First-principles data

DFT-PBEsol gives cubic Na$_{2}$CdPb intermetallic (F$\bar{4}$3m, #216) a logarithmic average phonon frequency ω$_{log}$ of 7.1 meV and a λ⟨ω²⟩ of 19 meV².

DFT-r2SCAN gives zincblende GaAs (F$\bar{4}$3m, #216) a high-frequency dielectric constant ε$_{∞}$ of 11.63, a frequency of the lowest Γ-point optical mode of 265 cm⁻¹, a highest Γ-point phonon frequency including LO–TO splitting of 287 cm⁻¹ and a reciprocal effective permittivity for polarons (1/ε∞ − 1/ε0) of 0.0124. Experimentally, it has an electronic permittivity of 10.9 (300 K).

DFT-r2SCAN gives tetragonal LuInGa$_{2}$ intermetallic (P4/mmm, #123) a net magnetic moment μ of 0.0 μ_B/atom.

DFT-r2SCAN gives CuSn2 (Pa-3) a volume of 22 A^3/atom.

DFT-r2SCAN gives orthorhombic N1 Na1 O2 (Imm2, #44) a maximum thickness-extensional electromechanical coupling k_t² of 1.1 %, a piezoelectric charge coefficient d$_{33}$ along the direction of its maximum of 9.0 pC/N, a piezoelectric coefficient e$_{33}$ along the direction of its maximum of 0.11 C/m², a maximum e$_{31}$,f of 0.22 C/m², a highest longitudinal piezoelectric g constant of 251.2 mV m/N and a maximum energy harvesting figure of merit e$_{31}$,f²/ε of 1.4 GPa.

r2SCAN+D4 predicts that orthorhombic Cl1 Cu1 Hg1 Se1 (Pbam, #55) has a calculated band gap of 0.9 eV.

DFT-r2SCAN gives rhombohedral LiBaCoH$_{6}$ (lithium barium cobalt hydride) (R3m, #160) a ρ of 3.30 g/cc, a formation energy with respect to competing phases of 20 meV/atom and an E$_{coh}$ per atom of 2.92 eV atom⁻¹.

DFT-r2SCAN gives tetragonal B2 La1 N1 Ni2 (I4/mmm, #139) a heat of formation of -0.8 eV atom⁻¹.